Simulation summary

compound; symmetry; system; functional; remark; E_f [eV]
Y6RuRh5; Cmmm; neutral Y-on-Rh antisite (site 1 of 3), 36-atom cell, from the pure elements; HSE06; doubtful: it includes the strain energy of another functional's geometry; 3.58
In3Al2N5; R-3m; neutral N vacancy (site 3 of 3), 40-atom cell, from the pure elements; HSE06; doubtful: it includes the strain energy of another functional's geometry; 3.05
Ti3GaC (titanium gallium carbide); No. 65; Vac_{Ti} (q = 0) (site 3 of 3), 30-atom cell, from the pure elements; HSE06; doubtful: it includes the strain energy of another functional's geometry; 3.18
Ru6CoCuAl8 intermetallic; No. 123; Vac_{Ru} (q = 0) (site 4 of 4), 32-atom cell, from the pure elements; N12; -; 1.38